Simulation summary

With RPBE//r2SCAN+rVV10, we obtain for the etch step (*Ge)2(*GeH)GeH + H2O(g) + H2O(g) → (*Ge)(*GeH)GeH(OH) + *GeH + H2O(g) (H2O breaking the Ge-Ge back bond, with a second H2O as the proton's relay) on hydrogen-passivated Ge(100)-2×1 surface with one hydrogen atom on each dimer atom (1.28 nm² cell) (remark: r2SCAN+rVV10 missed its lab check on barriers) an E(TS) − E(adsorbed reactants) of 1.98 eV, an E_TS (relative to separated reactants) of 2.07 eV, an E(TS) − E(adsorbed products) of 0.98 eV and a largest forward energy span between any two states of the reaction profile, including desorption of 2.07 eV.
Calculations on the etch step (*Si)SiF3 + H2O(g) → *SiH + SiF3(OH)(g) (H2O breaking the last Si-Si back bond; once the site has reacted with 2 HF) on Si(110) with a single hydrogen atom chemisorbed on each first-layer silicon atom (1.25 nm² cell) with r2SCAN+rVV10 (remark: this method missed its lab check on barriers) yield an E(TS) − E(adsorbed reactants) of 1.05 eV and an E_TS (relative to separated reactants) of 0.89 eV.